Computed values

formula; case; functional; remark; result
a-SiO2 (4.1 OH/nm²); "Si atom (in SiH3; bonded to 3 H, and to O of the surface) of the adsorbed product of the step O-H* + Si2H6 → O-SiH3* + SiH4, adsorbate coverage of 0.69 per nm²"; PBEsol ΔSCF on r²SCAN+rVV10 geometries; "its lab check passed, but had no case like this; one small patch, and a learned potential made the glass; the surface is metastable, as it has a lower form; the product may have lower forms"; "core-level Si 2p3/2 binding energy (from the vacuum level of the adsorbate-free surface, calibrated to one measured line) 107.26 eV; core-level Si 2p3/2 binding-energy shift (relative to the substrate's own line) -1.33 eV"
clean Si(100)-p(2×2) surface with asymmetric dimers; "surface Si atom (bonded to 3 Si, and to N of the adsorbate; 0.2 Å below the adsorbate-free surface's top heavy atom) beside intact adsorbed Sn(NMe2)4, adsorbate coverage of 0.85 per nm²"; r²SCAN ΔSCF on r²SCAN+rVV10 geometries; "its lab check passed, but had no case like this; at best metastable, as a reacted form is lower"; "core-level Si 2p3/2 binding energy (from the vacuum level of the adsorbate-free surface, calibrated to one measured line) 104.99 eV; core-level Si 2p3/2 binding-energy shift (relative to the substrate's own line) 0.74 eV; initial-state part of the Si 2p3/2 shift (relative to the substrate's own line) 0.68 eV; final-state (screening) part of the Si 2p3/2 shift (relative to the substrate's own line) 0.06 eV"